First-principles data

DFT (r2SCAN) gives a Zn atom (bonded to 4 O; 3.99 Å from the defect) at an O vacancy (charge +2; the missing O was bonded to 2 In and 2 Ga; nearest metals Ga at 2.0 Å, Ga at 2.3 Å, In at 2.5 Å, In at 2.5 Å and Ga at 3.0 Å) in a-InGaZnO4 (cooling rate 3 K/ps) (remark: not checked against measurements; a learned potential made the glass; without the cell's charged background, about 0.2 eV higher per unit of positive charge; with the core hole its sign may differ) a Zn 1s XPS binding energy shift (initial-state approximation) referenced to the mean of all Zn sites in the defect-free film of 0.15 eV and an initial-state Zn 1s core-level binding energy shift relative to the same atom in the defect-free structure of 0.27 eV.

DFT (r2SCAN) predicts that a Zn atom (bonded to 4 O; 3.27 Å from the defect) at interstitial H (charge -1; as a hydroxyl; nearest metals In at 2.3 Å, Zn at 2.4 Å, Zn at 2.6 Å, In at 2.7 Å and Zn at 2.7 Å) in amorphous In-Zn-O with In:Zn = 1:3 (remark: not checked against measurements; a learned potential made the glass; it may ionize in a larger cell; metals trap two of the electrons, and in HSE06 such forms are almost never as stable as charge +1; without the cell's charged background, about 0.2 eV higher per unit of positive charge; with the core hole its sign may differ) has a Zn 1s XPS binding energy shift (initial-state approximation) referenced to the mean of all Zn sites in the defect-free film of 0.12 eV and an initial-state Zn 1s core-level binding energy shift relative to the same atom in the defect-free structure of -0.05 eV.

DFT (r2SCAN) gives a Zn atom (bonded to 4 O; 2.13 Å from the defect) at an O vacancy (charge +2; the missing O was bonded to 2 Ga and 1 Zn; nearest metals Zn at 2.1 Å, Ga at 2.3 Å, Ga at 2.8 Å, Zn at 3.1 Å and In at 3.1 Å) in amorphous multicomponent oxide with In, Ga and Zn cations in a mole ratio of 2:1:2 (remark: not checked against measurements; a learned potential made the glass; without the cell's charged background, about 0.2 eV higher per unit of positive charge; with the core hole its sign may differ) a Zn 1s XPS binding energy shift (initial-state approximation) referenced to the mean of all Zn sites in the defect-free film of 0.41 eV and an initial-state Zn 1s core-level binding energy shift relative to the same atom in the defect-free structure of 0.07 eV.

DFT (r2SCAN) gives a Zn atom (bonded to 4 O; 2.59 Å from the defect) at an O vacancy holding two H (charge +2; as one H on metal and a hydroxyl; the missing O was bonded to 2 In and 2 Zn; nearest metals In at 2.0 Å, Zn at 2.5 Å, In at 2.8 Å, Zn at 3.1 Å and Zn at 3.5 Å) in amorphous In-Ga-Zn oxide (In:Ga:Zn = 1:1:2) (remark: not checked against measurements; a learned potential made the glass; without the cell's charged background, about 0.2 eV higher per unit of positive charge; with the core hole its sign may differ) a Zn 1s XPS binding energy shift (initial-state approximation) referenced to the mean of all Zn sites in the defect-free film of 0.18 eV and an initial-state Zn 1s core-level binding energy shift relative to the same atom in the defect-free structure of 0.42 eV.

DFT (r2SCAN) gives a Zn atom (bonded to 4 O; to 5 O without the defect; 2.07 Å from the defect) at an O vacancy holding one H (charge -1; as H on metal; the missing O was bonded to 1 Ga and 2 Zn; nearest metals Zn at 1.6 Å, Zn at 1.7 Å, Zn at 2.1 Å, Zn at 2.2 Å and Zn at 3.3 Å) in amorphous multicomponent oxide with In, Ga and Zn cations in a mole ratio of 1:1:4 (remark: not checked against measurements; a learned potential made the glass; it may ionize in a larger cell; metals trap two of the electrons, and in HSE06 such forms are almost never as stable as charge +1; includes a lasting rearrangement of the glass; without the cell's charged background, about 0.2 eV higher per unit of positive charge; with the core hole its sign may differ) a Zn 1s XPS binding energy shift (initial-state approximation) referenced to the mean of all Zn sites in the defect-free film of 0.28 eV and an initial-state Zn 1s core-level binding energy shift relative to the same atom in the defect-free structure of 0.81 eV.

DFT (r2SCAN) gives a Zn atom (bonded to 4 O; 2.71 Å from the defect) at interstitial H (charge -1; as a hydroxyl; nearest metals Zn at 2.3 Å, Zn at 2.3 Å, Zn at 2.6 Å, Zn at 2.7 Å and Zn at 2.9 Å) in amorphous In-Zn-O with In:Zn = 1:5 (remark: not checked against measurements; a learned potential made the glass; it may ionize in a larger cell; metals trap two of the electrons, and in HSE06 such forms are almost never as stable as charge +1; without the cell's charged background, about 0.2 eV higher per unit of positive charge; with the core hole its sign may differ) a Zn 1s XPS binding energy shift (initial-state approximation) referenced to the mean of all Zn sites in the defect-free film of -0.07 eV and an initial-state Zn 1s core-level binding energy shift relative to the same atom in the defect-free structure of -0.07 eV.

DFT (r2SCAN) predicts that a Zn atom (bonded to 4 O; 2.39 Å from the defect) at interstitial H (charge +1; as a hydroxyl; nearest metals Zn at 2.4 Å, In at 2.7 Å, Ga at 2.8 Å, In at 2.8 Å and Zn at 3.0 Å) in amorphous multicomponent oxide with In, Ga and Zn cations in a mole ratio of 5:1:3 (remark: not checked against measurements; a learned potential made the glass; without the cell's charged background, about 0.2 eV higher per unit of positive charge; with the core hole its sign may differ) has a Zn 1s XPS binding energy shift (initial-state approximation) referenced to the mean of all Zn sites in the defect-free film of 0.53 eV and an initial-state Zn 1s core-level binding energy shift relative to the same atom in the defect-free structure of -0.06 eV.

DFT (r2SCAN) gives a Zn atom (bonded to 4 O; 2.66 Å from the defect) at interstitial H (charge +1; as a hydroxyl; nearest metals Zn at 2.5 Å, In at 2.5 Å, Zn at 2.7 Å, In at 2.8 Å and Ga at 3.5 Å) in amorphous In-Ga-Zn oxide (In:Ga:Zn = 3:1:2) (remark: not checked against measurements; a learned potential made the glass; includes a lasting rearrangement of the glass; without the cell's charged background, about 0.2 eV higher per unit of positive charge; with the core hole its sign may differ) a Zn 1s XPS binding energy shift (initial-state approximation) referenced to the mean of all Zn sites in the defect-free film of -0.20 eV and an initial-state Zn 1s core-level binding energy shift relative to the same atom in the defect-free structure of -0.23 eV.

DFT (r2SCAN) gives a Zn atom (bonded to 5 O; 3.89 Å from the defect) at interstitial H (charge -1; as H on metal; nearest metals Zn at 1.7 Å, Ga at 1.7 Å, Zn at 2.3 Å, Zn at 2.7 Å and Ga at 3.1 Å) in amorphous multicomponent oxide with In, Ga and Zn cations in a mole ratio of 4:1:1 (remark: not checked against measurements; a learned potential made the glass; usually not the lowest form at this charge; without the cell's charged background, about 0.2 eV higher per unit of positive charge; with the core hole its sign may differ) a Zn 1s XPS binding energy shift (initial-state approximation) referenced to the mean of all Zn sites in the defect-free film of 0.27 eV and an initial-state Zn 1s core-level binding energy shift relative to the same atom in the defect-free structure of -0.03 eV.

DFT (r2SCAN) predicts that a Zn atom (bonded to 5 O; to 4 O without the defect; 3.71 Å from the defect) at an O vacancy (charge 0; the missing O was bonded to 2 In and 1 Zn; nearest metals In at 1.7 Å, Zn at 1.8 Å, In at 1.9 Å, In at 3.3 Å and Zn at 3.3 Å) in amorphous multicomponent oxide with In, Ga and Zn cations in a mole ratio of 3:1:1 (remark: not checked against measurements; a learned potential made the glass; it may ionize in a larger cell; includes a lasting rearrangement of the glass; with the core hole its sign may differ) has a Zn 1s XPS binding energy shift (initial-state approximation) referenced to the mean of all Zn sites in the defect-free film of -0.25 eV and an initial-state Zn 1s core-level binding energy shift relative to the same atom in the defect-free structure of -0.10 eV.

DFT (r2SCAN) gives a Zn atom (bonded to 5 O; 3.94 Å from the defect) at interstitial H (charge +1; as a hydroxyl; nearest metals Ga at 2.5 Å, Ga at 2.6 Å, In at 2.9 Å, In at 3.3 Å and Zn at 3.5 Å) in amorphous multicomponent oxide with In, Ga and Zn cations in a mole ratio of 1:3:2 (remark: not checked against measurements; a learned potential made the glass; without the cell's charged background, about 0.2 eV higher per unit of positive charge; with the core hole its sign may differ) a Zn 1s XPS binding energy shift (initial-state approximation) referenced to the mean of all Zn sites in the defect-free film of -0.39 eV and an initial-state Zn 1s core-level binding energy shift relative to the same atom in the defect-free structure of 0.02 eV.

DFT (r2SCAN) gives a Zn atom (bonded to 5 O; 3.65 Å from the defect) at interstitial H (charge -1; as a hydroxyl; nearest metals Ga at 2.3 Å, Zn at 2.4 Å, Zn at 2.7 Å, Zn at 2.8 Å and In at 3.0 Å) in amorphous multicomponent oxide with In, Ga and Zn cations in a mole ratio of 1:3:6 (remark: not checked against measurements; a learned potential made the glass; metals trap two of the electrons, and in HSE06 such forms are almost never as stable as charge +1; without the cell's charged background, about 0.2 eV higher per unit of positive charge; with the core hole its sign may differ) a Zn 1s XPS binding energy shift (initial-state approximation) referenced to the mean of all Zn sites in the defect-free film of -0.32 eV and an initial-state Zn 1s core-level binding energy shift relative to the same atom in the defect-free structure of 0.03 eV.

DFT (r2SCAN) gives a Zn atom (bonded to 4 O; 3.64 Å from the defect) at interstitial H (charge -1; as H on metal; nearest metals Zn at 1.7 Å, In at 2.0 Å, Zn at 3.0 Å, In at 3.0 Å and Zn at 3.5 Å) in amorphous multicomponent oxide with In, Ga and Zn cations in a mole ratio of 2:1:3 (remark: not checked against measurements; a learned potential made the glass; usually not the lowest form at this charge; without the cell's charged background, about 0.2 eV higher per unit of positive charge; with the core hole its sign may differ) a Zn 1s XPS binding energy shift (initial-state approximation) referenced to the mean of all Zn sites in the defect-free film of 0.11 eV and an initial-state Zn 1s core-level binding energy shift relative to the same atom in the defect-free structure of -0.09 eV.

DFT (r2SCAN) predicts that a Zn atom (bonded to 4 O; 3.66 Å from the defect) at interstitial H (charge +1; as a hydroxyl; nearest metals Zn at 2.5 Å, Zn at 2.6 Å, In at 2.6 Å, In at 2.6 Å and In at 2.8 Å) in amorphous multicomponent oxide with In, Ga and Zn cations in a mole ratio of 5:1:6 (remark: not checked against measurements; a learned potential made the glass; without the cell's charged background, about 0.2 eV higher per unit of positive charge; with the core hole its sign may differ) has a Zn 1s XPS binding energy shift (initial-state approximation) referenced to the mean of all Zn sites in the defect-free film of 0.23 eV and an initial-state Zn 1s core-level binding energy shift relative to the same atom in the defect-free structure of 0.00 eV.

DFT (r2SCAN) predicts that a Zn atom (neighbours O at 1.95, 1.96, 2.06, 2.12 and 2.31 Å; nearest metal Zn at 2.87 Å) in amorphous Ga-Zn-O with Ga:Zn = 1:5 (defect-free, quenched sample 2) (remark: not checked against measurements; a learned potential made the glass) has a Zn 1s XPS binding energy shift (initial-state approximation) referenced to the mean of all Zn sites in the defect-free film of -0.17 eV.